Computed values

* half-Heusler TiCoSb, +2.4% uniaxial deformation along [110], cell otherwise fixed: PBE0 calculated energy band gap 2.06 eV
* OsTcO6 (space group P4/mmm): PW91 calculated energy band gap 0.00 eV
* Sn4C9Si3 (space group P3m1): r²SCAN calculated energy band gap 0.00 eV
* V5B2Si (space group I4/mcm), biaxial ε∥ = +1%, (001) plane: TPSS calculated energy band gap 0.00 eV